Computed values

Calculations on splitting of chemisorbed SiHI2 into adsorbed SiI2 and a hydrogen adatom on Si-terminated TaSi2(10-12) with optB88-vdW//rev-vdW-DF2 (remark: not checked against measurements) yield a surface reaction energy ΔE, each adsorbate in its own cell of -0.05 eV.
With ωB97X-D3(BJ), we obtain for gaseous CrCl2⁻ (sextet, anion of: chromium dichloride) a q_Hirshfeld(Cr) of 0.04 e, a q_Hirshfeld per Cl atom of -0.52 e, an unpaired spin population on chromium from Hirshfeld analysis of 4.79 and an unpaired spin population on each chlorine from Hirshfeld analysis of 0.10.
Calculations on a Ru atom (bonded to 10 C) of intact adsorbed RuCp2 on Ru(0001)-(2×2) with 0.25 ML of O in hcp sites (coverage 0.99 per nm²) with PBEsol ΔSCF on r2SCAN+rVV10 geometries (remark: its lab check passed, but had no case like this; less sure for a transition metal in a compound) yield a Ru 3d5/2 core-level binding energy (CLBE, Fermi-level reference, aligned to one measured peak) of 280.10 eV and an EB(Ru 3d5/2) − EB(substrate Ru 3d5/2) of 0.10 eV.
Calculations on the transition state of the gas-phase silylation Ru(CH3)Cp(CO)2 + SiH4 → Ru(SiH3)Cp(CO)2 + CH4 (singlet path) with ωB97X-D3(BJ) yield a H-C distance (forming bond) of 1.84 angstrom and a Mayer bond index for the forming H-C bond of 0.16.
With LC-ωPBE-D3(BJ)/SMD//B3LYP-D4, we obtain for the aqueous oxidation of the Ge-Ge bond of Ge(SiH3)2(OH)-GeH3 (a cluster model of SiGe) by HO2⁻ (3 further explicit waters, etchant at 1 mol/L, one-step oxidation) (remark: this method missed its lab check; ωB97M-V's barriers for Ge and SiGe are far above those from measured etch rates) an activation free energy at 25 °C (largest rise from the reactants or any earlier minimum) of 105.7 kJ mol⁻¹ and a log10 k (Eyring, per bond, k in s⁻¹, 25 °C, 1 M etchant) of -5.7.
Calculations on the 8-formula-unit SrHfO3 perovskite supercell with 1 Mg substituted for Hf and 2 La for Sr (lowest arrangement found, stress-free, space group P1) with DD-PBE0 on r2SCAN+rVV10 geometries (remark: not checked against measurements) yield a calculated band gap of 6.24 eV.
Calculations on a Zn atom (bonded to 3 O; 3.44 Å from the defect) at an O vacancy holding two H (charge 0; as two H on metals; the missing O was bonded to 1 In, 1 Ga and 2 Zn; nearest metals In at 1.9 Å, Zn at 2.4 Å, Zn at 2.4 Å, Ga at 2.7 Å and Zn at 3.4 Å) in amorphous In-Ga-Zn oxide (In:Ga:Zn = 1:1:2) with r2SCAN (remark: not checked against measurements; a learned potential made the glass; includes a lasting rearrangement of the glass; with the core hole its sign may differ) yield an initial-state Zn 1s core-level binding energy shift relative to the Zn average in the defect-free film of 0.57 eV and a ΔEB(Zn 1s, initial state) with respect to the same site in the defect-free cell of -0.29 eV.
With RPBE on r2SCAN geometries, we obtain for substitutional zinc on an tantalum site in a-TaN (mean over sites) (remark: not checked against measurements; a learned potential made the glass; only 1 site gave a value; sites were chosen for an easy hop of the host's atom) a hopping barrier to a neighbouring vacant Ta site of 0.02 eV.
With B2GP-PLYP-D3(BJ)//ωB97X-D3(BJ), we obtain for the gas-phase dissociative electron attachment e⁻ + Ir(C5Me5)(C2H4) → Ir(C2H4)⁻ + C5Me5 (remark: not checked against measurements; a ground state's spin is unsure) a reaction threshold energy from thermochemistry at 0 K of 3.95 eV.
With HISS, we obtain for W_In + H near the interface of amorphous HfO2 on amorphous In3GaZn2O8 (1.3 Å into the amorphous In3GaZn2O8 from interface 1) (remark: one site in one model; one charge is only metastable; the glass itself may hold the carrier; includes a wider rearrangement of the stack; its depth differs with its charge; the same calculation in HSE06 missed its lab check) a thermodynamic transition level ε(+3/+2) relative to the valence band maximum of amorphous In3GaZn2O8 of 3.87 eV and a thermodynamic transition level ε(+3/+1) relative to the valence band maximum of amorphous In3GaZn2O8 of 3.24 eV.
Calculations on the gas-phase dissociative electron attachment e⁻ + ZnMe(CH2Ph) → ZnMe⁻ + CH2Ph with r2SCAN-D4//ωB97X-D3(BJ) (remark: not checked against measurements) yield a reaction threshold energy from thermochemistry at 0 K of 1.66 eV.
With r2SCAN+rVV10, we obtain for HfO2:Si (Pca2₁, Si on 6.25% of cation sites) ((001) film at -2% biaxial strain, one quasi-random Hf30Si2O64 cell) a ρ of 10.410 g/cm^3 and an effective frequency of the polar phonons of 300 1/cm.
Calculations on Ga2O3 (gallium oxide) [C2/m] (β-gallia-type structure, axes b < c < a, β = 104°, in tension along [10-1], other stresses relaxed) with RPBE yield a Cauchy stress at 8.8% tensile strain of 7.85 GPa.
With r2SCAN+rVV10//rev-vdW-DF2, we obtain for the decomposition of SiBr3* into SiBr2* and Br* over Si/Ti-terminated TiSi2(131) in the C54 phase (lattice constants ordered a < b < c) (remark: the same calculation in rev-vdW-DF2 missed its lab check; a reactant or product has no intact minimum; further bonds break past the saddle) an Ea from the adsorbed reactant of 0.11 eV.
Calculations on YPtGe [Pnma] (axes b < a < c) with r2SCAN yield a lattice constant a of 7.040 angstrom, a unit-cell edge length b of 4.352 angstrom and a cell parameter along the c axis of 7.586 angstrom.
With RPBE//rev-vdW-DF2, we obtain for the reaction CoCl2* + SiH3* → CoCl* + SiH3Cl* on Si-terminated CoSi2(111) (remark: only an estimate, as no saddle converged; further bonds break past the saddle) an activation energy Ea (reference: reactants adsorbed separately) of 0.56 eV.